First-principles data

Formula, Symmetry, Case, Functional, Remark, Result
orthorhombic Mg2AgLuS4, #65, -, HSE06, -, computed bandgap energy 2.53 eV
tetragonal CdAsP, #92, "temperature: 300, mass of: As, mass: 121.8", "Boltzmann equation in PET-MAD, on a structure that the potential relaxed and DFT didn't, with As's mass set to 121.8", -, "average lattice thermal conductivity at room temperature from the Boltzmann transport equation (machine-learned potential, mass of one element changed) 4.17 W/mK; lattice thermal conductivity along the most conductive direction at room temperature from the Boltzmann transport equation (machine-learned potential, atomic mass of one element changed) 4.47 W/mK; Boltzmann-transport lattice thermal conductivity κl along the poorest-conducting direction at room temperature from a machine-learned force field after mass substitution on one element 3.58 W/mK; κ_lat anisotropy (max/min) at room temperature from the phonon BTE using an ML potential, with mass substitution on one element 1.25; directionally averaged lattice thermal conductivity of the isotopically pure crystal at room temperature from the Boltzmann transport equation using a machine-learned interatomic potential, with a modified mass for one element 4.20 W/mK; phonon ⟨Γ/ω⟩ at room temperature (MLIP, BTE, modified mass for one element) 1.17 %"
tetragonal SnCaTe2, #123, -, r2SCAN+rVV10, -, computed bandgap energy 0.38 eV
wurtzite-kesterite SnZnAg2S4, -, -, r2SCAN, -, G 17 GPa; elastic modulus 48 GPa
monoclinic TaY2LiO6, #14, -, HSE06, -, volume 12.0 Å3/atom
orthorhombic MgCr2O9P2, #62, -, r2SCAN+U, the magnetic order is undecided, maximum local magnetic moment 2.46 μB; net magnetization 0.45 T; min(E_non-FM) − EFM 0.0 meV per magnetic atom
triclinic SiPF7, #1, -, r2SCAN+rVV10, -, magnetic moment 0.00 μ_B/atom
VO2(M1), #14, -, "r2SCAN+DMFT at 600 K, paramagnetic, with an assumed rate for phonons", -, ρ(T = 600 K) calculated within DMFT 168 micro-ohm cm